DFT results

crystal & space group & case & functional & remark & result & lab value \\
\hline
orthorhombic TiCoPtAl & Pmmm, No. 47 & - & MACE-MPA-0 (machine-learned potential) & - & cell volume per atom 14 Å³/atom & - \\
monoclinic RuRhCoNi & Pc, No. 7 & periodic 2/2 multilayer & DFT (PBEsol) & - & formation energy per atom 0.1 eV atom⁻¹ & - \\
trigonal In$_3$GaTeSeS$_2$ & P3m1, No. 156 & periodic 1/1 multilayer & PBE+D3(BJ) & - & cell volume per atom 28 Å³/atom & - \\
bcc Fe & Im$\bar{3}$m, No. 229 & - & r2SCAN meta-GGA & - & magnetization M 2.7 μB per atom & saturation moment per atom = 2.22 μB (bulk) \\
Sn₂Ge₂SSeTe₂ & Pm & periodic 2/2 multilayer & DFT-LDA & - & formation energy per atom -0.2 eV atom⁻¹ & - \\
orthorhombic ZrTi$_2$VSi$_4$ & Pmmm, No. 47 & - & DFT (PBE) & - & formation energy per atom -0.5 eV atom⁻¹ & - \\
tetragonal EuIn$_2$Si$_2$ & P4mm, No. 99 & - & DFT (PBE) & - & N(E) within ~0.4 eV of E$_F$ 0.521 states/eV per atom; spin polarization near E$_F$ 67.08 %; largest local spin magnetic moment μ$_{spin}$ 6.711 μB & - \\
trigonal ScBN$_2$ & P3m1, No. 156 & - & PET-OMAD-S (machine-learned potential) & - & cell volume per atom 10 Å³/atom & - \\
VTe$_2$ & - & 2D sheet & PW91 & - & N(E) within ~0.2 eV of E$_F$ 0.570 states/eV per atom; spin polarization near E$_F$ 1.89 %; largest local spin magnetic moment μ$_{spin}$ 1.152 μB & - \\
GeBi$_2$SeTe$_3$ & - & 2D sheet, bilayer, one layer rotated by 180°, Se directly above Bi & DFT (PBEsol) & doubtful: it includes the strain energy of another functional's geometry & binding energy per unit area between the two layers 0.231 J/m2 & - \\
hexagonal Co$_2$AgPd & P$\bar{6}$m2, No. 187 & periodic 1/1 multilayer & PBE+D2 & - & formation energy per atom 0.3 eV atom⁻¹ & - \\
In$_2$S$_3$ & - & 2D sheet, 2L, parallel orientation, S eclipsing S & HSEsol & - & theoretical band-gap energy 1.7 eV & - \\
AlGaNAs & P3m1 & - & MACE-MPA-0 (machine-learned potential) & - & formation energy per atom -0.5 eV atom⁻¹ & - \\
trigonal Mg$_3$AsP & P3m1, No. 156 & periodic 1/1 multilayer & DFT (PBEsol) & - & formation energy per atom -0.6 eV atom⁻¹ & - \\
B2PSb & R3m & - & PET-OMAD-S (machine-learned potential) & - & cell volume per atom 15 Å³/atom & - \\
WSiGe & Cmme & 2 + 2 superlattice & PET-MAD-S 1.6 (machine-learned potential) & - & Hill-averaged shear modulus G$_H$ 154.2 GPa; Young's modulus E in the Hill approximation 363.5 GPa; Hill-averaged Poisson ratio 0.179; polycrystalline P-wave velocity 5.961 km s⁻¹; shear sound speed (polycrystalline) 3.729 km s⁻¹; Debye temperature from elastic constants 504.9 K & - \\
Ta$_2$SiS$_2$ & - & 2D sheet, double layer, interlayer rotation 180°, S–S eclipsed across the interface & DFT-LDA & - & WF 5.4 eV & - \\
orthorhombic Co$_2$Pt$_2$CuNi & Pmm2, No. 25 & periodic 1/1 multilayer & LDA (VWN) & doubtful: the average over energy may be far from the value at the Fermi level itself, and can even change the other way & N(E) within ~0.4 eV of E$_F$ 1.093 states/eV per atom & - \\
Cs2Na2TeS & P21/m & 2 + 2 superlattice & DFT (PBE) & - & incompressibility 16 GPa & - \\
rhombohedral ordered In$_{0.5}$Al$_{0.5}$As & R3m, No. 160 & - & DFT (PBE) & - & theoretical band-gap energy 0.4 eV & - \\
marcasite FeS2 & Pnnm & - & GW (G0W0 from PBE) & - & theoretical band-gap energy 0.8 eV & - \\
tetragonal CdMgZn$_2$Se$_4$ & P$\bar{4}$2m, No. 111 & - & vdW-DF & doubtful: it includes the strain energy of another functional's geometry & formation energy per atom -0.9 eV atom⁻¹ & - \\
tetragonal Ta$_4$MoWCo$_2$ & P4/nmm, No. 129 & periodic 2/2 multilayer & DFT (PBE) & - & cell volume per atom 16 Å³/atom & - \\
MnFeCoNi2 & Pm & 1 + 1 superlattice & MACE-MPA-0 (machine-learned potential) & - & Hill-averaged shear modulus G$_H$ 82.13 GPa; Young's modulus E in the Hill approximation 207.8 GPa; Hill-averaged Poisson ratio 0.265; polycrystalline P-wave velocity 5.550 km s⁻¹; shear sound speed (polycrystalline) 3.137 km s⁻¹; Debye temperature from elastic constants 461.2 K & - \\